Calculated properties

RPBE on rescaled r2SCAN geometries predicts that interstitial Br in WN [Pm-3m] (most stable site, Br takes a site of N and pushes that atom out, Br next to 3 W and 7 N, host N/W displaced off the lattice sites, Br taken from HBr with release of H2) (remark: not checked against measurements; the lowest interstitial has a host atom off its site, which may take a high barrier to reach; in the undisturbed crystal it would dissolve less, bind to vacancies much more strongly and perhaps move faster; the small cell strains the interstitial, raising its energy) has an E$_{sol}$ (no ZPE) of 6.05 eV and a dissolution energy with r2SCAN zero-point correction of 6.07 eV.
DFT (r2SCAN) predicts that Mn on Mo's site in MoSi2 [I4/mmm] (remark: not checked against measurements; may not be converged with the cell's size) has a Mn impurity formation energy, referenced to bulk Mn and bulk Mo of 1.33 eV.
DFT (r2SCAN) predicts that S bound to the O vacancy in O2 Ru1 [P4$_2$/mnm] (S next to 3 Ru and 1 O, including the vacancy's formation, S taken from H2S with release of H2, removed O referred to the pure element) (remark: not checked against measurements; run without spin, though r2SCAN would give the crystal moments) has an E$_{sol}$ (no ZPE) of 3.16 eV and a dissolution energy including zero-point vibrational energy of 3.10 eV.
r2SCAN+rVV10 gives one Ar atom in HfAl$_2$O$_5$ in non-crystalline form (at one cell's lowest site, centred 2.11 Å from the nearest atom of the undisturbed glass, closest contact Ar to O 2.59 Å) (remark: not checked against measurements; a learned potential made the glass; bonds of the glass change) an E$_{sol}$ (vs. free gas, < 0 if bound) of 1.83 eV and a zero-point vibrational energy (ZPVE) correction to the solution energy of 0.04 eV.
RPBE on r2SCAN geometries predicts that Si-site vanadium in Ni2 Si1 [Pnma] (remark: not checked against measurements) has a V impurity formation energy, referenced to bulk V and bulk Si of 1.45 eV.
PBEsol on r2SCAN geometries predicts that a Nb interstitial defect in C1 Zr1 [Fm$\bar{3}$m] (remark: not checked against measurements) has a solution energy of Nb relative to bulk Nb of 8.62 eV.
PBEsol on r2SCAN geometries predicts that Os on Al's site in PtAl2 [Fm-3m] (remark: not checked against measurements) has an Os impurity formation energy, referenced to bulk Os and bulk Al of 2.77 eV.
PBEsol on rescaled r2SCAN geometries predicts that N bound to the Al vacancy in Al3 Ni2 [P$\bar{3}$m1] (the lowest of the inequivalent Al sites, N next to 4 Al, one Ni atom moved from its own site to a site of Al, including the vacancy's formation, N taken from N2 gas, removed Al referred to the pure element) (remark: not checked against measurements) has an E$_{sol}$ (no ZPE) of 2.69 eV and a dissolution energy with r2SCAN zero-point correction of 2.70 eV.